Calculated properties

## Cu diffusion along the coincidence interface of Ru(0001) with Ta-terminated WC-type TaN(0001), 16:13 lattice match, 13.9° rotation, strains of 2.2% and 2.2% in TaN
r²SCAN results
remark: this method missed its lab check; an idealized interface
energy of the substitutional Cu above the most stable state of Cu there: 0.00 eV